PBEsol predicts that Ag3Al5 (Pmm2) has a density of states N(E) averaged over approximately EF ± 0.2 eV of 0.299 states/eV per atom.
DD-RSH-CAM+SOC gives Sr4CdHgAs4 (Cm) (+1% biaxial strain in the (001) plane, other dimensions held) a theoretical energy band gap of 0.83 eV.
HSE06 predicts that the magnesium tin oxide MgSnO3 (R-3c) has a theoretical lowest direct bandgap of 3.875 eV.
MS1 gives the Ca-Ag-Ga compound CaAg3Ga (I4mm) a volume per atom of 21.0 A^3/atom.
PBEsol gives Ca2SnS3 (P-3m1) a θD^el of 374.4 K.
HSE06 gives the sodium yttrium oxide Na3YO3 (Pm-3m) a me* of 0.43 mₑ.
PET-OMAD-S (machine-learned potential) gives Ca4BiTe2Cl (I4/mmm) (remark: without LO-TO splitting) a highest Γ-point phonon frequency of 187 cm^-1.
GW (G0W0 from r2SCAN) predicts that the scandium indium yttrium nitride Sc2InYN4 (P4mm) has a theoretical energy band gap of 1.31 eV.
HSE06 predicts that the lanthanum yttrium tantalum oxide La2Y3Ta2O12 (C2/m) has a formation energy per atom of -3.42 eV/atom.
HSE06 predicts that HfFeIrIn (F-43m) (+2.4% biaxial strain in the (110) plane) (remark: doubtful) has a theoretical lowest direct bandgap of 0.531 eV.
HISS gives Hf2V2CN3 (Cmmm) a density of states N(E) averaged over approximately EF ± 0.2 eV of 0.126 states/eV per atom.
PET-OMAD-S+D3(BJ) (machine-learned potential) gives orthorhombic CsPbBr3 (under uniaxial strain of +1.2% in the [100] direction) a ΔE vs. the undeformed cell of 0.238 meV atom⁻¹ and a uniaxial stress σ (positive in tension) of 0.185 GPa.